Simulation summary

We ran HISS on the (110) facet of NbFeIrAl (space group F-43m) (8.6-Å-thick slab) and found that its magnetic moment is 0.50 μB per atom.